[r²SCAN+U] CaCo₃V₄O₁₂ [P1]: average Bader charge of Ca = 1.61 e, average Bader charge of Co = 1.42 e, average Bader charge of V = 2.21 e, average Bader charge of O = -1.22 e
[r²SCAN] Ca₃HfZr₂As₆ [C2/m]: C11 = 146 GPa, C12 = 38.0 GPa, C13 = 48.7 GPa, C22 = 147 GPa, C23 = 49.0 GPa, C33 = 132 GPa
[r²SCAN] Pd2ZrAl [P4/mmm]: reflectance at a wavelength of 450 nm = 34 %, reflectance at a wavelength of 550 nm = 55 %, reflectance at a wavelength of 633 nm = 62 %, reflectance at a wavelength of 650 nm = 63 %
[HSE06] SrCu2S2 [Pnma]: calculated bandgap = 2.0 eV
[r²SCAN+rVV10 shifted to the HSE06 gap] AlSiTe [R3̄m]: calculated onset–gap separation (E_onset − E_gap) = 1.19 eV, lowest photon energy with direct absorption coefficient α_dir ≥ 10 μm⁻¹ = 3.04 eV, absorption coefficient at 589 nm from direct transitions = 0.00 per μm, ideal solar cell efficiency η (thickness L = 0.5 μm, direct absorption) = 4.7 %
[r²SCAN] Ti5Ga3O [P63/mcm]: mean Bader basin volume V_Bader of Ti = 11.1 Å3, mean Bader basin volume V_Bader of Ga = 21.4 Å3, mean Bader basin volume V_Bader of O = 10.4 Å3
[r²SCAN+rVV10] C12H8CdI2N4O [P21]: volume per atom = 14 Å³/atom
[r²SCAN] Hf₂ZrMn [P4/mmm]: average Bader charge of Hf = 0.22 e, average Bader charge of Zr = 0.37 e, average Bader charge of Mn = -0.81 e